First-principles data

Calculations on LaLuO3 in No. 156 with PBE+D3(BJ) yield a minimum optical phonon frequency ω_min at the Γ point (imaginary modes negative) of 100.7 cm-1.
Calculations on PtPdNi2Ge4 in Pm (+1.5% shear strain between [100] and [010]) with DFT (LDA) yield a DOS near EF (about ±0.2 eV) of 0.352 states/eV per atom, an energy relative to the unstrained structure of 1.014 meV/atom and a shear component of the stress tensor of 1.529 GPa.
With DFT-PBEsol, we obtain for Ga7AlP8 in P-4m2 (-1.2% biaxial strain in the (001) plane) a length of lattice vector a of 3.804 Å, a unit-cell edge length c of 21.99 Å, a mass density of 3.981 g/cm³, an average nearest-neighbor distance of 2.346 Å, a shortest Ga nearest-neighbour distance of 2.345 Å and a maximum first-shell bond length around gallium of 2.348 Å.
Calculations on RbLiMnO3 in No. 63 with PBE+U yield a maximum spin magnetic moment on a single atom of 2.960 μB.